Calculated properties

Q: What does HSE06 (partly with r²SCAN force constants) + T-matrix and Boltzmann transport give for an In dopant on a C site in 4H-silicon carbide (P6_3mc, #186) (4H, C(h) site, charge state +1, 2 unpaired electrons, free-carrier scattering neglected, defect concentration 1×10²⁰ cm⁻³, directionally averaged) (remark: the same calculation in r2SCAN missed its lab check on dopants that give free carriers; the defect's scattering is probably a little low; leaves out scattering by the defect's spin or reorientation; from a small supercell, whose images affect the defect strongly)?
A: The LTC at 300 K with the defect modelled solely by changes in interatomic force constants is 192 W m⁻¹ K⁻¹.